Simulation summary

Calculations on NaHCl2 [P6_3/mmc] with rev-vdW-DF2 yield a calculated offset of the lowest direct gap above the band gap Eg in a free-standing single layer of 0.00 eV, an ionisation energy of a free-standing layer of 8.22 eV, a ΔE_vac across an isolated layer of 0.00 eV, a calculated band gap increase from bulk to freestanding monolayer of 0.39 eV and an isolated-layer net areal moment density m/A of 0 μB per nm². Calculations on BaCo2TaO6 [P1] with r²SCAN+U yield a D_calc of 5.93 g/cm3. With r²SCAN+rVV10, we obtain for RaAl2Te4 [Fddd] a formation enthalpy of -1.02 eV/atom. Calculations on Th3Pt3Sb4 [I-43d] with PBEsol, harmonic yield a softest optical mode frequency at q = 0 in GGA-PBEsol (negative if unstable) of 66 cm^-1, a highest Γ-point phonon frequency without LO-TO splitting (PBEsol) of 173 cm^-1, a lowest phonon frequency at cell-doubling q-points (PBEsol, negative if imaginary) of 47 cm^-1, a largest imaginary phonon frequency from PBEsol (shown as negative, 0 if none) of 0 cm^-1, a maximum lattice vibrational frequency at the PBEsol level of 173 cm^-1 and a ⟨ωph⟩ from PBEsol of 111 cm^-1. Calculations on Th2O(PO4)2 [Cmce] with r²SCAN+rVV10 yield a D_calc of 5.18 g/cm3, a decomposition energy (negative if stable) of 27 meV per atom and a cohesive energy Ec of 6.79 eV/atom. Calculations on Sm4PtCd [F-43m] with r²SCAN (remark: 4f moments left out) yield a net magnetic moment μ of 0.00 Bohr magnetons per atom. With HSEsol, we obtain for Sn2SI2 [C2/m] a formation enthalpy of -0.50 eV/atom. With r²SCAN, we obtain for Sc2PdPt2 [Ama2] a net magnetic moment μ of 0.00 Bohr magnetons per atom. Calculations on P4N3Cl11 [P1] with r²SCAN yield a lattice energy of 57.7 kJ mol⁻¹. Calculations on RbLi2YF6 [Pmn2_1] with r²SCAN yield an average volume per atom of 12.3 Å^3/atom. With r²SCAN, we obtain for ellisite (Tl3AsS3) [R3m] a D_calc of 6.72 g/cm3, a decomposition energy (negative if stable) of 6 meV per atom and a cohesive energy Ec of 2.97 eV/atom. As measured, it has a density of 7.04 g/cm³ (ellisite, X-ray density, X-ray diffraction). Calculations on Sr9Ni [R3m] (no spin) with r²SCAN yield a D_calc of 2.77 g/cm3, a cohesive energy Ec of 2.06 eV/atom and a density of states at the Fermi level of 0.844 per eV per atom. Calculations on KLiSiF6 [P312] with r²SCANh yield an average volume per atom of 13.4 Å^3/atom. Calculations on Be2As2O7 [Pm] with r²SCAN+rVV10 yield a formation enthalpy of -1.89 eV/atom. With r²SCAN+U, we obtain for SrCaFe2O5 [Cm] an average volume per atom of 13.0 Å^3/atom. Calculations on LiCaBi [F-43m] with r²SCAN yield an average volume per atom of 31.4 Å^3/atom. With HSE, we obtain for RbK2AlF6 [Fm-3m] a calculated E_gap of 8.26 eV. Calculations on hexagonal lithium cadmium borate with r²SCAN yield a calculated minimum direct band gap of 3.06 eV. With r²SCAN+U, we obtain for LiV2SiO6 [C2] a D_calc of 3.79 g/cm3. With r²SCAN+rVV10, we obtain for Na2BeGe3 [Pmm2] a net magnetic moment μ of 0.00 Bohr magnetons per atom. Calculations on CsRuO3 [P-6m2] (temperature: 800) with PET-OMat yield an average linear CTE (300–800 K, MD with a universal MLIP) of 35.0 ppm/°C and an axial CTE anisotropy α_max − α_min (300–800 K, universal MLIP MD) of 40.2 ppm/°C. Calculations on Ni2Ga5 [R-3m] (no spin) with r²SCAN yield a D_calc of 7.21 g/cm3, a cohesive energy Ec of 3.58 eV/atom and a density of states at the Fermi level of 0.34 per eV per atom. Calculations on K2TcBr6 [P2_1/c] with a study of an altermagnet's splitting in HSE06 (with r²SCAN+rVV10's k-mesh correction) (remark: from a coarse k-mesh) yield a mean altermagnetic spin-splitting energy calculated with the HSE06 hybrid functional of 0.011 eV. With r²SCAN, we obtain for Ni4O5 [P-3m1] a D_calc of 6.27 g/cm3, a cohesive energy Ec of 4.60 eV/atom and a density of states at the Fermi level of 0.524 per eV per atom. Calculations on AgMo2O6 [P4/mmm] with r²SCAN yield an average volume per atom of 12.6 Å^3/atom. With AFQMC on cohesion (against r²SCAN), we obtain for potassium tetrafluoroargentate(III) [C2/m] an AFQMC correction to the cohesive energy of -0.18 eV/atom. Calculations on CaNiPt3O8 [R-3m] with r²SCAN+U yield an average volume per atom of 13.8 Å^3/atom. With r²SCAN+rVV10, we obtain for CsMn2SbO [I4mm] a formation enthalpy of -0.88 eV/atom. Calculations on SrRhF8 [P-1] with r²SCAN yield a formation enthalpy of -2.21 eV/atom. With r²SCAN+rVV10, we obtain for RbAgHfTe3 [P2_1/m] a net magnetic moment μ of 0.00 Bohr magnetons per atom. Calculations on LuHSe [P-6m2] with r²SCAN yield a formation enthalpy of -1.55 eV/atom. Calculations on TiAuSn [F-43m] with GGA-PBE yield a calculated E_gap of 0.00 eV.